First-principles data

gaseous SOF4, name: thionyl tetrafluoride | binary-encounter-Bethe (BEB) theory on G0W0 levels//ωB97X-D3(BJ) (remark: not checked against measurements) | total ionization cross section at an incident electron energy of 200 eV: 7.66 Å² | total ionization cross section at an incident electron energy of 500 eV: 5.12 Å² | total ionization cross section at an incident electron energy of 1000 eV: 3.27 Å²
gaseous CF3CH2CH3, name: 1,1,1-trifluoropropane | binary-encounter-Bethe (BEB) theory on G0W0 levels//ωB97X-D3(BJ) (remark: not checked against measurements) | total ionization cross section at an incident electron energy of 200 eV: 8.99 Å² | total ionization cross section at an incident electron energy of 500 eV: 5.72 Å² | total ionization cross section at an incident electron energy of 1000 eV: 3.58 Å²
gaseous GeF4(NHMe2), name: (dimethylamine)tetrafluorogermanium | binary-encounter-Bethe (BEB) theory on G0W0 levels//ωB97X-D3(BJ) (remark: not checked against measurements) | total ionization cross section at an incident electron energy of 200 eV: 13.1 Å² | total ionization cross section at an incident electron energy of 500 eV: 8.26 Å² | total ionization cross section at an incident electron energy of 1000 eV: 5.17 Å²
gaseous NF3, name: nitrogen trifluoride | binary-encounter-Bethe (BEB) theory on G0W0 levels//ωB97X-D3(BJ) (remark: not checked against measurements) | total ionization cross section at an incident electron energy of 200 eV: 4.83 Å² | total ionization cross section at an incident electron energy of 500 eV: 3.26 Å² | total ionization cross section at an incident electron energy of 1000 eV: 2.10 Å²